Calculated properties

[HSE06] α-aluminium oxide (space group R-3c), defect pair of Al-site C and Al-site Ga, charge 0, spin 1/2, about C1 symmetry, nucleus: Al with 6 O at 1.75 to 2.17 Å, 3.15 Å from the atom with the most spin, mean of 2 alike (remark: this charge is never the stable one; the isotropic part lacks core polarization): principal ²⁷Al hyperfine value (smallest in size) = 12.7 MHz, principal ²⁷Al hyperfine value (middle in size) = 12.9 MHz, principal ²⁷Al hyperfine value (largest in size) = 17.0 MHz
[HSE06] wurtzite aluminium nitride (space group P63mc), defect pair of Al-site Ge and a H interstitial defect, charge +1, spin 1/2, about Cs symmetry, nucleus: Al with 4 N at 1.88 to 1.90 Å, 3.96 Å from the atom with the most spin (remark: this charge is never the stable one; the isotropic part lacks core polarization): principal ²⁷Al hyperfine value (smallest in size) = 25.4 MHz, principal ²⁷Al hyperfine value (middle in size) = 25.5 MHz, principal ²⁷Al hyperfine value (largest in size) = 33.9 MHz